formula & symmetry & method & absorption energy E$_{abs}$ of the lowest Eu²⁺ 4f→5d transition [eV] & Eu²⁺ 5d–4f emission energy [eV] \\
\hline
CaMgSiS4 & Pnma & r2SCAN+U ΔSCF, scaled to measurement & 2.41 & 2.13 \\